Computed values

gas-phase dissociation AlH(nBu)⁺ → Al(nBu)⁺ + H
functional: ωB97M-V//ωB97X-D3(BJ)
remark: not checked against measurements
dissociation energy at 0 K: 3.27 eV

a-Al2O3/a-InGaZnO4 stack, Al atom (bonded to 4 O at 1.72 to 1.77 Å; 5.5 Å into the amorphous Al2O3 from the interface) in a stack
functional: HSE06 ΔSCF
remark: atoms' shifts narrowly missed their lab check; one small model of the interface; the frozen core made Al's shifts 12% off in test molecules
core-level Al 2p binding-energy shift (relative to the mean line inside the amorphous Al2O3): -0.40 eV

CH3CH2CH2CH2(a) → CH3CH2CH2CH(a) + H(a) on the Pt(111) facet
functional: RPBE//rev-vdW-DF2
remark: not checked against measurements
reaction energy (each species adsorbed separately): 0.07 eV

cubic Ru-Al compound RuAl [Pm-3m], (2 2 -1)-oriented surface, unreconstructed stepped surface with (110) terraces, edge termination ranked second in stability by PBEsol at midpoint chemical potentials, minimum coordination number 7 (on Ru), Al-deficient by 0.5 atoms per period vs. bulk and terraces
functional: LDA on rescaled PBEsol geometries
remark: not checked against measurements
surface energy (chemical potentials midway between the pure elements' limits): 3.53 J/m2

polar orthorhombic ZrO2 (space group 29) with cation-site Fe at 6.25% and compensating O vacancies on 1.56% of the O sublattice, σ = 0, Zr30Fe2O63 SQS (one configuration), monodomain, direction 1 = longest axis, direction 3 = +P defined from the fluorite structure
functional: DFT-PBEsol
remark: not checked against measurements
piezoelectric constant d33: -1.6 pm/V
piezoelectric constant d31: -2.2 pm/V
piezoelectric constant d32: -3.4 pm/V
piezoelectric constant d15: -3.0 pm/V
piezoelectric constant d24: 12.3 pm/V
piezoelectric constant d33,f of a clamped film (along c): -3.42 pm/V

gas-phase dissociative ionization e⁻ + SiMe3(iBu) → SiMe2(iBu)⁺ + CH3 + 2 e⁻
functional: B2GP-PLYP-D3(BJ)//ωB97X-D3(BJ)
remark: not checked against measurements
thermochemical threshold energy at 0 K: 9.74 eV

gaseous MoO2Cl2(OMe2), name: dichloro(dimethyl ether)dioxomolybdenum
functional: ωB97M-V without VV10//ωB97X-D3(BJ)
remark: not checked against measurements
mean static electronic polarizability: 15.4 Å³

gas-phase reaction SiMe3(NCO) → SiMe3 + NCO
functional: a collision-limit estimate on CCSD(T)//PBE0-D3(BJ)
remark: not checked against measurements
log10 of an upper bound on the high-pressure rate constant in s⁻¹ (200 °C): -38.9
log10 of an upper bound on the high-pressure rate constant in s⁻¹ (300 °C): -28.9
log10 of an upper bound on the high-pressure rate constant in s⁻¹ (400 °C): -21.8

elementary step SiBrCH3* + * → CH3* + SiBr* on Mo(110)
functional: rev-vdW-DF2
remark: a reactant or product has no intact minimum
C-Si distance in the transition state (breaking bond): 2.21 Å
magnitude of the transition state's imaginary frequency (rigid slab): 281 cm-1
net Bader charge on the adsorbate in the transition state: -0.53 e

t-ZrO2:Zn (P42/nmc) with 3.12% Zn on the cation sublattice and 1.56% charge-compensating V_O on the O sublattice, on a (001) polar-phase template at 0% epitaxial strain, in its own energetically favored orientation, one Zr31ZnO63 quasirandom configuration
functional: DFT-PBEsol
remark: not checked against measurements
mean optical permittivity: 5.49

Al(dmap)I adsorbed on Al/Ni-terminated NiAl(110), dmap: 1-dimethylamino-2-propoxide
functional: rev-vdW-DF2
remark: this method missed its lab check
formation energy (against Al(s), CH4(g), H2O(g), NH3(g), HI(g) and H2(g)): 0.03 eV

α-Al11La3, structure optimized with r2SCAN, axes chosen so that c > b > a
functional: r2SCAN + SOC + Boltzmann transport with a constant mean free path
remark: not checked against measurements
transverse orbital magnetoresistance Δρ/ρ (averaged over three axes, with field times mean free path at 100 T nm): 6.3 %
transverse orbital magnetoresistance Δρ/ρ (averaged over three axes, with field times mean free path at 1000 T nm): 110 %
longitudinal orbital magnetoresistance Δρ/ρ (averaged over three axes, with field times mean free path at 100 T nm): 3.3 %
longitudinal orbital magnetoresistance Δρ/ρ (averaged over three axes, with field times mean free path at 1000 T nm): 37 %

pristine W(110), reaction MoOCl4 → MoOCl3* + Cl* at a full inhibitor layer of acetylacetone (enol) (bound by Hacac → C5H7O2* + ½ H2; 2.7 per nm²), less one molecule per cell,, slab cell with a surface area of 1.48 nm²
functional: r2SCAN+rVV10
remark: not checked against measurements
transition-state energy (relative to the separated reactants): -5.16 eV
activation barrier (from the adsorbed state): 0.95 eV

short-circuited Ru(0001)/Pca2_1-Hf0.5Zr0.5O2(111)/Ru(0001) heterostructure, 6 cation planes thick, ordered alloy, hcp Ru strained to fit the film, abrupt single-domain model, polarization counted from cubic fluorite, with 1/2 O added and 1/2 H added for each outermost cation at its top interface, polarized toward the top interface
functional: PBEsol on r2SCAN+rVV10 geometries
remark: not checked against measurements; the film became distorted at an interface; includes any change in the interface's reconstruction
energy change from the stoichiometric interface (relative to O2 and H2 at 0 K, uncorrected): -3.28 eV per OH added

reaction Mo((CH3)3CN)2(NH)* → Mo((CH3)3CN)2* + NH* on Mo/N-terminated β-Mo2N(001)
functional: rev-vdW-DF2
remark: this method puts whole depositions too far uphill; the program warned about an electronic state
reaction energy (each species adsorbed separately): -0.40 eV

gas-phase dissociation Si(NMe2)3(OEt)⁺ → Si(NMe2)3⁺ + OEt
functional: ωB97M-V//ωB97X-D3(BJ)
remark: not checked against measurements; a structure keeps a stray imaginary mode
dissociation energy at 0 K: 2.75 eV

amorphous Al2O3 with 7.2 OH per nm², reaction O-H* + MoCl5 → O-MoCl4* + HCl at a full inhibitor layer of hexanethiol (bound by HexSH + OH* → C6H13S* + H2O; 4.5 per nm²), less one molecule per cell,, 1.11 nm² cell, gas at 10 Pa
functional: transition-state theory on optB88-vdW//r2SCAN+rVV10
remark: not checked against measurements; one patch of a glass that a learned potential made; the slab has a lower form; with estimated vibrations
log10 of the net rate per site in s⁻¹, ignoring competing reactions (250 °C): -8.1
log10 of the net rate per site in s⁻¹, ignoring competing reactions (400 °C): -6.8
log10 of the net rate per site in s⁻¹, ignoring competing reactions (550 °C): -6.0

amorphous In-Ga-Zn oxide (In:Ga:Zn = 3:1:2), Ga atom (bonded to 6 O at 1.94 to 2.15 Å), defect-free, quenched sample 2
functional: LAK on r2SCAN geometries
remark: such values missed their lab check; a learned potential made the glass
quadrupole coupling C_Q of ⁷¹Ga: 18.8 MHz

aqueous conversion of [In(C3H2O4)(OH)(H2O)3] (octahedral, singlet, ligand bound by 2 carboxyl O) to [In(C3H3O4)(OH)2(H2O)3] (octahedral, singlet, ligand bound by 1 carboxyl O, protonated at carboxyl O), balanced by liquid water; ligand, in any protonation state: malonate
functional: ωB97M-V/SMD//B3LYP-D4 with no outer waters
remark: not checked against measurements
standard Gibbs energy change at 25 °C: 32.4 kJ/mol

H interstitial in an electrode/dielectric/electrode stack of (010)-oriented monoclinic HfO2 between TiN(001), 1.7 Å from the outermost electrode layer at interface 1, areal density 9.4×10¹³ cm⁻²
functional: LAK
remark: one site in one model; includes another atom's leaving its site; includes a wider rearrangement of the stack; not checked against measurements
formation energy at the electrode's Fermi level (against H2 molecules): -1.94 eV

gas-phase ion-pair formation e⁻ + PhNMe2 → C8H10N⁺ (SMILES [CH2]N(C)c1ccccc1) + H⁻ + e⁻, parent molecule: N,N-dimethylaniline
functional: B2GP-PLYP-D3(BJ)//ωB97X-D3(BJ)
remark: not checked against measurements
thermochemical threshold energy at 0 K: 8.78 eV

an isolated pair of neutral Fe and Pb atoms, lowest electronic state found, head-on collision, by centre-of-mass energy
functional: scalar-relativistic PBE0
remark: not checked against measurements; lacks spin-orbit coupling, which matters here
distance of closest approach (at 1 eV): 1.994 Å
distance of closest approach (at 3 eV): 1.882 Å
distance of closest approach (at 10 eV): 1.676 Å
distance of closest approach (at 30 eV): 1.436 Å
distance of closest approach (at 100 eV): 1.152 Å

4H polytype of SiC (P6₃mc) in which nitrogen occupies 1.56% of the silicon sites (7.6×10²⁰ dopants per cm³), neutral dopant in a periodic supercell, quasi-cubic site with 4 C neighbors, undoped r2SCAN lattice parameters, Cs site symmetry, without SOC
functional: HSE06 on r2SCAN geometries
remark: not checked against measurements; another form is close in energy, and other methods may prefer it; one dopant per cell can't show mixed charge states
number of free carriers per dopant in the host's bands: 0.00

the gas-phase dissociative ionization e⁻ + CuCp(PMe3) → Cu(PMe3)⁺ + Cp + 2 e⁻
functional: B2GP-PLYP-D3(BJ)//ωB97X-D3(BJ)
remark: not checked against measurements
thermochemical threshold energy at 0 K: 8.98 eV